Cu substituting for Co at the coincidence interface of Si-terminated CoSi2(111) with Ru(0001) (substituting for Co 1.4 Å from the interface plane, one solute atom per 0.86 nm², matched at 7:13 surface cells, rotated by 5.2°, Ru strained by 2% and 2%) was studied in DFT-r2SCAN (remark: not checked against measurements; an idealized interface, with no sites tried inside the Ru), where its energy change on moving the solute from a substitutional site in bulk CoSi2 to the segregation site equals 0.18 eV.
Within DFT-r2SCAN, substitution of Si by Zn at the coincidence interface formed by the Si-terminated (111) surface of CoSi2 and the (0001) surface of β-Si3N4 (substituting for Si 2.3 Å from the interface plane, one solute atom per 0.49 nm², matched at 4:1 surface cells, rotated by 0°, Si3N4 strained by -1.2% and -1.2%) (remark: not checked against measurements; an idealized interface, with no sites tried inside the Si3N4; depends on the coverage, as the cell is narrow) is found to have an energy change on moving the solute from a substitutional site in bulk CoSi2 to the segregation site of -0.34 eV.
Cl replacing Co at the Σ5 (310) symmetric tilt boundary about [001] in fluorite-structured CoSi2 (Co substitutional site, 0.2 Å off the boundary plane, 1 solute/0.89 nm²) was studied in DFT-r2SCAN (remark: not checked against measurements), where its energy change on moving the solute from a substitutional site in bulk CoSi2 to the segregation site equals -0.24 eV.